DFT results

We ran PET-OMAD-S (machine-learned potential) on cubic Al$_{4}$N$_{3}$P in P$\bar{4}$3m and found that its volume is 12.7 A^3/atom. When InCu7O4 in C2/m is calculated with GGA-PBE, the formation energy from the elements is -0.43 eV atom⁻¹.